Crystal, Symmetry, Method, Result
triclinic H10MnN4O8S2, #2, r2SCAN+U+rVV10, gap slope with pressure -15.1 meV/GPa; calculated gap slope with log volume 0.60 eV; calculated least direct gap slope with log volume 0.54 eV; log moment slope with log volume 0.01; hydrostatic bulk modulus 39.9 GPa
tetragonal Ir2RuV3, #123, r2SCAN, formation energy -0.43 eV per atom
CeBN2, P-1, r2SCAN, mean Bader charge (Ce) 1.95 e; mean Bader charge (B) 2.21 e; mean Bader charge (N) -2.08 e
monoclinic Mo2O11P3, #5, r2SCAN+U, gap slope with pressure -4.5 meV/GPa; calculated gap slope with log volume 0.34 eV; calculated least direct gap slope with log volume 0.32 eV; log moment slope with log volume 0.13; hydrostatic bulk modulus 76.4 GPa
monoclinic RhSbTe, #14, HSE06, calculated band gap with spin-orbit coupling 0.00 eV
orthorhombic Cs2PbSb2Sr, #72, r2SCAN+rVV10, mean Bader basin volume (Cs) 45.0 Å³; mean Bader basin volume (Sr) 23.1 Å³; mean Bader basin volume (Pb) 34.5 Å³; mean Bader basin volume (Sb) 59.2 Å³
rhombohedral Ag3BiS3, #161, r2SCAN shifted to the HSE06 gap+SOC, refractive index at long wavelengths 2.91; electronic permittivity 8.49; refractive index at 589 nm 3.50; birefringence at long wavelengths 0.123; birefringence at 589 nm 0.284; onset of direct absorption at 1 per μm 1.99 eV
tetragonal Pd2Sc3Zn, #123, r2SCAN, permittivity at 633 nm (ε1) -5.6; permittivity at 633 nm (ε2) 8.4